{"formula": "C6H11NO2", "sg": "P-1", "case": "+1.5% strain along [010], no Poisson relaxation", "xc": "r2SCAN+D3(BJ)-ATM", "remark": "doubtful: a label or description may not fit the structure that was computed", "electron effective mass m* [m0]": 2.36}
{"formula": "CrNa3H6", "sg": "C2/m", "xc": "TM", "electron effective mass m* [m0]": 0.84}
{"formula": "γ-Ta2Ba4O9", "sg": "P63/m", "case": "pressurized to 8 GPa", "xc": "PBEsol", "electron effective mass m* [m0]": 1.08}
{"formula": "W3S2Se2Te2", "sg": "P3m1", "case": "pressurized to 0.5 GPa", "xc": "rev-vdW-DF2", "electron effective mass m* [m0]": 0.59}
{"formula": "potassium tetratitanate (K2Ti4O9)", "sg": "C2/m", "case": "pressurized to 16 GPa", "xc": "PBEsol", "remark": "doubtful", "electron effective mass m* [m0]": 2.31}
{"formula": "BaHfPb2O6", "sg": "F-43m", "xc": "r2SCAN", "electron effective mass m* [m0]": 0.37}
{"formula": "GaInBi2C2O2", "sg": "P3m1", "case": "cell parameters taken from Y2InGaC2O2", "xc": "PBEsol", "electron effective mass m* [m0]": 0.23}
{"formula": "Be2HgMgTe4", "sg": "R3m", "xc": "r2SCAN", "remark": "doubtful", "electron effective mass m* [m0]": 0.15}
{"formula": "RbBaCl3", "sg": "P4/mbm", "xc": "rSCAN", "electron effective mass m* [m0]": 0.46}
{"formula": "Al2ZrO5", "sg": "Cmcm", "xc": "HISS", "electron effective mass m* [m0]": 1.20}
{"formula": "Lu4SrBa2O9", "sg": "R32", "case": "pressurized to 15 GPa", "xc": "PBEsol", "remark": "doubtful", "electron effective mass m* [m0]": 0.54}
{"formula": "FrAgSnCl2F4", "sg": "C2", "case": "+1.6% biaxial strain in the (001) plane, other dimensions held", "xc": "HSE06", "electron effective mass m* [m0]": 0.58}
{"formula": "KSbI4", "sg": "C2/m", "xc": "PBEsol+D3", "remark": "doubtful", "electron effective mass m* [m0]": 0.50}
{"formula": "15R-zinc sulfide", "case": "uniaxial [0001] strain of +0.75%", "xc": "PBEsol", "electron effective mass m* [m0]": 0.17, "experiment": "unstrained ZnS (hexagonal (C6v)): electron mass = 0.28 m_e (single crystal)"}
{"formula": "FeSi2", "sg": "Cmce", "case": "at 2 GPa", "xc": "OFR2", "electron effective mass m* [m0]": 6.02}
{"formula": "sulfur dioxide (SO2)", "sg": "Aea2", "case": "uniaxial [010] strain of +1%", "xc": "r2SCAN+D3(BJ)", "electron effective mass m* [m0]": 2.44}
{"formula": "carbon diselenide (CSe2)", "sg": "P42/mnm", "case": "pressurized to 3 GPa", "xc": "HSE06+D3", "electron effective mass m* [m0]": 0.63}
{"formula": "ScSiTe3", "sg": "P-31m", "xc": "LDA", "remark": "doubtful: the gap is so narrow that the bands may be inverted", "electron effective mass m* [m0]": 0.42}
{"formula": "Si2H8N2", "sg": "P21/c", "xc": "r2SCAN+D3(BJ)", "electron effective mass m* [m0]": 0.64}
{"formula": "Ca4Mg2As2BiSb", "sg": "Cm", "case": "uniaxial [001] strain of -0.5%", "xc": "PBEsol", "electron effective mass m* [m0]": 0.29}
{"formula": "ScCs2Br5", "sg": "P4/mmm", "xc": "r2SCAN", "remark": "doubtful", "electron effective mass m* [m0]": 2.72}
{"formula": "C4H4Br2", "sg": "P-1", "case": "cell parameters taken from C4H4I2", "xc": "r2SCAN+D4", "electron effective mass m* [m0]": 1.97}
{"formula": "SrCaAs4O8", "sg": "Cm", "xc": "r2SCAN+D3(BJ)", "remark": "doubtful", "electron effective mass m* [m0]": 1.43}
{"formula": "AlIn6PSb6", "sg": "Imm2", "xc": "HSE06", "remark": "doubtful: the gap is so narrow that the bands may be inverted", "electron effective mass m* [m0]": 0.03}
{"formula": "PN2F5", "sg": "Immm", "xc": "r2SCAN+D3(BJ)", "electron effective mass m* [m0]": 1.35}
{"formula": "lithium nitrate (LiNO3)", "sg": "R-3c", "case": "uniaxial [1-100] strain of +0.5%", "xc": "SCAN", "remark": "doubtful", "electron effective mass m* [m0]": 3.93}
{"formula": "ZrCu2O3", "sg": "P21/m", "xc": "r2SCAN+D3(BJ)", "electron effective mass m* [m0]": 1.07}
{"formula": "Sr2AlNbO6", "sg": "Fm-3m", "case": "+3% biaxial strain in the (001) plane, other dimensions held", "xc": "LMBJ", "remark": "doubtful", "electron effective mass m* [m0]": 1.37}
{"formula": "hafnium oxide (HfO2)", "sg": "Pa-3", "case": "cell parameters taken from PtO2", "xc": "PBEsol", "electron effective mass m* [m0]": 0.55}
{"formula": "ordered Zn0.5Mg0.5Se", "sg": "P1", "xc": "PBEsol", "electron effective mass m* [m0]": 0.14}
{"formula": "CsKTeSe", "sg": "P3m1", "xc": "mTASK", "electron effective mass m* [m0]": 0.49}
{"formula": "Al5GaP5As", "sg": "P3m1", "xc": "PBEsol", "electron effective mass m* [m0]": 0.33}